Calculated properties

gaseous CH2Ph (name: benzyl radical) was studied in ωB97M-V without VV10//ωB97X-D3(BJ), where its dipole moment equals 0.11 D. gaseous PFBr (name: bromofluorophosphorus) was studied in ωB97M-V without VV10//ωB97X-D3(BJ), where its dipole moment equals 0.82 D. Within PBE0-D3(BJ), gaseous [MoEt4]2 (remark: a ground state's spin is unsure) is found to have a dipole moment of 0.04 D, an energy of the highest occupied molecular orbital of -5.55 eV, a theoretical ε_LUMO − ε_HOMO of 4.57 eV, a zero point energy of 1339.3 kJ mol⁻¹, a S⦵(298 K) of 881 J/(mol K) and a harmonic frequency of the strongest IR band of 3024 cm⁻¹. gaseous PhOMe (name: anisole) was studied in ωB97M-V without VV10//ωB97X-D3(BJ), where its dipole moment equals 1.26 D and its static isotropic electronic polarizability α_iso equals 13.2 Å³. gaseous [Sn(OMe)2]2 was studied in PBE0-D3(BJ), where its dipole moment equals 0.02 D, its energy of the highest occupied molecular orbital equals -6.74 eV, its theoretical ε_LUMO − ε_HOMO equals 5.22 eV, its zero point energy equals 436.8 kJ mol⁻¹, its S⦵(298 K) equals 562 J/(mol K) and its harmonic frequency of the strongest IR band equals 1086 cm⁻¹. gaseous WO(SiHCl2)Cl3 was studied in ωB97X-D3(BJ), where its dipole moment equals 0.49 D. Within ωB97M-V without VV10//ωB97X-D3(BJ), gaseous Cu(OH)2 (name: dihydroxocopper) is found to have a dipole moment of 0.00 D. gaseous Mo(CH2CHCH2)Cp(CO)2 was studied in ωB97X-D3(BJ), where its dipole moment equals 3.95 D.